Task: estimate the r²SCAN on HSE06 geometries result for F on O's site next to Zr on Al's site in alpha-Al2O3 (space group R-3c) (charge +1, spin 1/2, about C1 symmetry, nucleus: O with 4 Al at 1.89 to 2.02 Å, 3.04 Å from the atom with the most spin) (remark: in a test radical the isotropic part was over 25% off the all-electron value).
Answer: isotropic ¹⁷O hyperfine coupling a -14.1 MHz and axial ¹⁷O hyperfine coupling b (A∥ = a + 2b) -1.47 MHz

Q: What does DD-PBE0 on HSE06 geometries give for the titanium-yttrium pair (Ti_Zr–Y_Zr) in baddeleyite (zirconium dioxide) (charge 0, spin 1/2, about C1 symmetry, nucleus: O with 1 Ti at 1.86 Å, 1 Zr at 2.14 Å and 1 Y at 2.47 Å, 2.33 Å from the atom with the most spin) (remark: a lower, rearranged state exists)?
A: The isotropic ¹⁷O hyperfine coupling a is -28.6 MHz, the axial ¹⁷O hyperfine coupling b (A∥ = a + 2b) is -35.2 MHz, the quadrupole coupling eQVzz/h of ¹⁷O is -3.37 MHz and the net spin on the atom (in its Voronoi cell) is 0.217 electrons.

Q: What does PBEsol on HSE06 geometries give for substitutional yttrium on the hafnium site (Y_Hf) in ferroelectric orthorhombic hafnia (charge +1, spin 1, about C1 symmetry, nucleus: O with 3 Hf at 2.13 to 2.27 Å and 1 O at 2.33 Å, with the most spin) (remark: a lower, rearranged state exists; the defect's images may have set the spin's place; the electron may be partly the host's own)?
A: The isotropic ¹⁷O hyperfine coupling a is -14.9 MHz, the axial ¹⁷O hyperfine coupling b (A∥ = a + 2b) is -33.0 MHz, the quadrupole coupling eQVzz/h of ¹⁷O is -5.65 MHz and the net spin on the atom (in its Voronoi cell) is 0.446 electrons.

Q: What does PBEsol on HSE06 geometries give for the nitrogen-silicon pair (N_O–Si_Hf) in ordered Hf0.5Zr0.5O2 (space group Pc) (polar orthorhombic phase, Hf and Zr in alternate (001) planes, charge +2, spin 1/2, on the O site with 2 Hf and 2 Zr at a mean 2.19 Å, about C1 symmetry, nucleus: O with 1 Si at 1.64 Å, 1 Hf at 2.16 Å and 1 Zr at 2.41 Å, 2.54 Å from the atom with the most spin)?
A: The isotropic ¹⁷O hyperfine coupling a is -4.24 MHz, the axial ¹⁷O hyperfine coupling b (A∥ = a + 2b) is -3.28 MHz, the quadrupole coupling eQVzz/h of ¹⁷O is -3.60 MHz and the net spin on the atom (in its Voronoi cell) is 0.019 electrons.

Q: What does r²SCAN on HSE06 geometries give for the aluminum-nitrogen pair (Al_Ge–N_O) in tetragonal germania (charge +1, spin 1/2, about C1 symmetry, nucleus: O with 3 Ge at 1.88 to 1.92 Å, 2.98 Å from the atom with the most spin) (remark: this charge is never the stable one; in a test radical the isotropic part was over 25% off the all-electron value)?
A: The isotropic ¹⁷O hyperfine coupling a is -2.56 MHz and the axial ¹⁷O hyperfine coupling b (A∥ = a + 2b) is -1.91 MHz.

Task: estimate the PBEsol on HSE06 geometries result for substitutional technetium on the magnesium site (Tc_Mg) in magnesium oxide (MgO) (space group Fm-3m) (charge +2, spin 3/2, about Oh symmetry, nucleus: O with 1 Tc at 2.02 Å and 5 Mg at 2.15 to 2.24 Å, 2.02 Å from the atom with the most spin, mean of 6 alike).
Answer: isotropic ¹⁷O hyperfine coupling a -0.43 MHz, axial ¹⁷O hyperfine coupling b (A∥ = a + 2b) 3.14 MHz, quadrupole coupling eQVzz/h of ¹⁷O -2.70 MHz and net spin on the atom (in its Voronoi cell) 0.117 electrons